Computed values

orthorhombic Ge2 Hf1 Ti1 V2 in #63
functional: PET-OMAD-S (machine-learned potential)
cell volume per atom: 15.4 Å3/atom

trigonal Mg1 Se1 Te5 Zn5 in #156
functional: PET-OMat-S (machine-learned potential)
elastic constant C44: 15.60 GPa
VRH Poisson's ratio: 0.306
aggregate compressional wave velocity VP: 3.640 km s⁻¹
speed of sound (shear waves, polycrystal): 1.924 km s⁻¹
Debye temperature (elastic): 208.0 K